Compound & Symmetry & Functional & Enthalpy of formation [eV per atom] \\
\hline
MgTa$_{3}$O$_{5}$ & P$\bar{1}$ & r²SCAN & -2.59 \\